Calculated properties

When ordered W0.5Mo0.5ReB [Fmm2] is calculated with r²SCAN, the shear modulus G is 174 GPa and the Young's modulus is 449 GPa.
When Li2NbReAl2 [P4/nmm] (spin-unpolarized) is calculated with r²SCAN, the shear modulus G is 35 GPa and the Young's modulus is 80 GPa.
When Nd3Ru4Os2P6 [I4/mmm] is calculated with r²SCAN, the shear modulus G is 77 GPa and the Young's modulus is 199 GPa.
We ran r2SCAN+rVV10 on La3Mo4O16F [P-1] and found that its shear modulus G is 29 GPa and its Young's modulus is 75 GPa.
We ran r²SCAN on VNiOs2 [Cmcm] and found that its shear modulus G is 162 GPa and its Young's modulus is 415 GPa.
When Fe2VGa [Fm-3m] is calculated with r²SCAN, the shear modulus G is 97 GPa and the Young's modulus is 242 GPa.
When IrHg [P4/mmm] is calculated with r²SCAN, the shear modulus G is 39 GPa and the Young's modulus is 109 GPa.
When NdBi2O4Cl [P4/mmm] is calculated with r2SCAN+rVV10, the shear modulus G is 39 GPa and the Young's modulus is 100 GPa.
We ran r2SCAN+U on NiPtRh2O6 [R3] and found that its shear modulus G is 98.7 GPa and its Young's modulus is 259 GPa.
When BaRe2B6 [Immm] is calculated with r²SCAN, the shear modulus G is 142.5 GPa and the Young's modulus is 356 GPa.
We ran r²SCAN on inverse spinel Mg2SnO4 [Imma] and found that its shear modulus G is 75 GPa and its Young's modulus is 192 GPa.
We ran r2SCAN+rVV10 on Tl2HgSnTe4 [I-42m] and found that its shear modulus G is 15 GPa and its Young's modulus is 37 GPa.
We ran r²SCAN on Hf2NiN [Cmcm] and found that its shear modulus G is 81 GPa and its Young's modulus is 213 GPa.
When Li2MgIn [Fm-3m] is calculated with r²SCAN, the shear modulus G is 24 GPa and the Young's modulus is 59 GPa.
We ran r²SCAN on LiBeF3 [Pnma] and found that its shear modulus G is 63.4 GPa and its Young's modulus is 161 GPa.
When spinel Lu2MgSe4 is calculated with r²SCAN, the shear modulus G is 23 GPa and the Young's modulus is 61 GPa.